We ran LAK on r2SCAN geometries on a Zn atom (neighbours O at 1.93, 1.97 and 2.03 Å; nearest metal Zn at 2.80 Å; 1.5 Å from the defect) with the most spin in its sphere at an O vacancy (charge +1; the missing O was bonded to 4 Zn; nearest metals Zn at 1.5 Å, Zn at 2.0 Å, Zn at 2.0 Å, Zn at 2.9 Å and Zn at 3.5 Å) in amorphous Ga-Zn mixed oxide with a molar Ga-to-Zn ratio of 1:5 (remark: not checked against measurements; a learned potential made the glass; the isotropic part lacks core polarization; this form is never the stable one in HSE06) and found that its isotropic ⁶⁷Zn hyperfine coupling is 130 MHz, its principal ⁶⁷Zn hyperfine value (smallest in size) is 118 MHz, its principal ⁶⁷Zn hyperfine value (middle in size) is 124 MHz and its principal ⁶⁷Zn hyperfine value (largest in size) is 148 MHz.
When a Zn atom (neighbours O at 1.92, 2.00 and 2.07 Å; nearest metal Ga at 2.89 Å; 1.8 Å from the defect) with the most spin in its sphere at an O vacancy (charge +1; the missing O was bonded to 1 In, 1 Ga and 2 Zn; nearest metals Zn at 1.8 Å, Zn at 1.9 Å, Ga at 2.3 Å, In at 2.5 Å and Zn at 2.8 Å) in non-crystalline In–Ga–Zn oxide with [In]:[Ga]:[Zn] = 1:3:6 is calculated with LAK on r2SCAN geometries (remark: not checked against measurements; a learned potential made the glass; the isotropic part lacks core polarization; this form is never the stable one in HSE06), the isotropic ⁶⁷Zn hyperfine coupling is 285 MHz, the principal ⁶⁷Zn hyperfine value (smallest in size) is 274 MHz, the principal ⁶⁷Zn hyperfine value (middle in size) is 276 MHz and the principal ⁶⁷Zn hyperfine value (largest in size) is 303 MHz.
We ran LAK on r2SCAN geometries on a Zn atom (neighbours O at 1.81, 1.83 and 2.02 Å; nearest metal Ga at 3.02 Å; 2.45 Å from the defect) at an O vacancy (charge +1; the missing O was bonded to 1 Ga and 3 Zn; nearest metals Ga at 1.8 Å, Zn at 2.5 Å, Zn at 2.5 Å, Zn at 2.7 Å and Zn at 3.7 Å) in a-InGaZnO4 (low density, 5.24 g/cc) (remark: not checked against measurements; a learned potential made the glass; the isotropic part lacks core polarization; this form is never the stable one in HSE06) and found that its isotropic ⁶⁷Zn hyperfine coupling is -11.3 MHz, its principal ⁶⁷Zn hyperfine value (smallest in size) is -7.5 MHz, its principal ⁶⁷Zn hyperfine value (middle in size) is -11.4 MHz and its principal ⁶⁷Zn hyperfine value (largest in size) is -15.0 MHz.
When a Zn atom (neighbours O at 1.91, 2.00 and 2.03 Å; nearest metal Zn at 2.79 Å; 2.1 Å from the defect) at an O vacancy (charge +1; the missing O was bonded to 4 Zn; nearest metals Zn at 1.8 Å, Zn at 2.1 Å, Zn at 2.3 Å, Zn at 2.6 Å and Zn at 3.6 Å) in amorphous In-Zn mixed oxide with a molar In-to-Zn ratio of 1:5 is calculated with LAK on r2SCAN geometries (remark: not checked against measurements; a learned potential made the glass; it may ionize in a larger cell; the isotropic part lacks core polarization; this form is never the stable one in HSE06), the isotropic ⁶⁷Zn hyperfine coupling is 14.2 MHz, the principal ⁶⁷Zn hyperfine value (smallest in size) is 7.3 MHz, the principal ⁶⁷Zn hyperfine value (middle in size) is 13.2 MHz and the principal ⁶⁷Zn hyperfine value (largest in size) is 22.1 MHz.
We ran HSE06 on r2SCAN geometries on a Zn atom (neighbours O at 1.89, 2.00, 2.00 and 2.04 Å; H at 1.95 Å; nearest metal Zn at 2.96 Å; 1.95 Å from the defect) at interstitial H (charge 0; as H on metal; nearest metals Zn at 1.7 Å, Zn at 2.0 Å, In at 3.1 Å, Ga at 3.1 Å and Zn at 3.3 Å) in non-crystalline In–Ga–Zn oxide with [In]:[Ga]:[Zn] = 2:1:2 (remark: a learned potential made the glass; the structure isn't a minimum in HSE06; the isotropic part lacks core polarization; this form is never the stable one in HSE06) and found that its isotropic ⁶⁷Zn hyperfine coupling is -33.1 MHz, its principal ⁶⁷Zn hyperfine value (smallest in size) is -24.6 MHz, its principal ⁶⁷Zn hyperfine value (middle in size) is -34.1 MHz and its principal ⁶⁷Zn hyperfine value (largest in size) is -40.5 MHz.
When a Zn atom (neighbours O at 1.91, 1.92 and 2.00 Å; nearest metal Zn at 3.00 Å; 2.01 Å from the defect) at an O vacancy (charge +1; the missing O was bonded to 1 In and 3 Zn; nearest metals Zn at 1.9 Å, Zn at 2.0 Å, Zn at 2.4 Å, In at 2.6 Å and Zn at 3.1 Å) in amorphous In-Zn mixed oxide with a molar In-to-Zn ratio of 1:3 is calculated with HSE06 on r2SCAN geometries (remark: not checked against measurements; a learned potential made the glass; it may ionize in a larger cell; the isotropic part lacks core polarization; this form is never the stable one in HSE06), the isotropic ⁶⁷Zn hyperfine coupling is 145 MHz, the principal ⁶⁷Zn hyperfine value (smallest in size) is 137 MHz, the principal ⁶⁷Zn hyperfine value (middle in size) is 139 MHz and the principal ⁶⁷Zn hyperfine value (largest in size) is 159 MHz.
We ran HSE06 on r2SCAN geometries on the metal with the most spin at interstitial H (charge 0; with a neutral H atom or a hole on O) in non-crystalline In–Ga–Zn oxide with [In]:[Ga]:[Zn] = 2:1:3 (remark: a learned potential made the glass; the isotropic part lacks core polarization; such forms are almost never the stable ones; most sites ionize in HSE06) and found that its isotropic ⁶⁷Zn hyperfine coupling (mean over 4 sites where that is Zn) is -23.0 MHz, its isotropic ⁶⁷Zn hyperfine coupling (lowest of 4 sites where that is Zn) is -62.0 MHz, its isotropic ⁶⁷Zn hyperfine coupling (highest of 4 sites where that is Zn) is 24.0 MHz and its scatter (1σ) of the isotropic ⁶⁷Zn hyperfine coupling (over 4 sites where that is Zn) is 36 MHz.
We ran HSE06 on r2SCAN geometries on a Zn atom (neighbours O at 1.85, 1.86 and 2.02 Å; nearest metal In at 3.05 Å; 2.39 Å from the defect) at an O vacancy (charge +1; the missing O was bonded to 1 In, 1 Ga and 2 Zn; nearest metals In at 1.8 Å, Zn at 2.4 Å, Zn at 2.4 Å, Ga at 2.7 Å and Zn at 3.4 Å) in amorphous In-Ga-Zn oxide (In:Ga:Zn = 1:1:2) (remark: not checked against measurements; a learned potential made the glass; the isotropic part lacks core polarization; this form is never the stable one in HSE06) and found that its isotropic ⁶⁷Zn hyperfine coupling is -2.3 MHz, its principal ⁶⁷Zn hyperfine value (smallest in size) is -3.4 MHz, its principal ⁶⁷Zn hyperfine value (middle in size) is 5.7 MHz and its principal ⁶⁷Zn hyperfine value (largest in size) is -9.1 MHz.
When a Zn atom (neighbours O at 1.95, 1.97, 1.97 and 1.98 Å; nearest metal Zn at 2.85 Å; 3.56 Å from the defect) at interstitial H (charge 0; as H on metal; nearest metals Zn at 1.7 Å, Zn at 1.9 Å, Ga at 2.9 Å, Zn at 3.6 Å and Ga at 3.7 Å) in amorphous Ga-Zn mixed oxide with a molar Ga-to-Zn ratio of 1:2 is calculated with LAK on r2SCAN geometries (remark: a learned potential made the glass; the structure isn't a minimum in HSE06; the isotropic part lacks core polarization; this form is never the stable one in HSE06), the isotropic ⁶⁷Zn hyperfine coupling is -4.8 MHz, the principal ⁶⁷Zn hyperfine value (smallest in size) is -4.4 MHz, the principal ⁶⁷Zn hyperfine value (middle in size) is -4.5 MHz and the principal ⁶⁷Zn hyperfine value (largest in size) is -5.6 MHz.